First-principles data

r2SCAN on r2SCAN+rVV10 geometries run on fluorinated (001)-oriented m-HfO₂ slab with 7.6 bridge-bonded F atoms per nm², C atom (bonded to H and 2 C; one of 3 alike) of intact adsorbed pyridine, at a coverage of 0.95/nm² (remark: one of several forms of this termination; the surface is metastable, as it has a lower form) finished: C Bader charge (ground state) = 0.07 e, Bader charge on C in the core-hole state, including the charge of the hole = -1.22 e, adsorbate's uptake of Bader electrons in response to core ionisation (overstates the charge transfer) = 0.10, initial-state C 1s CLS range over like atoms (max − min) = 0.33 eV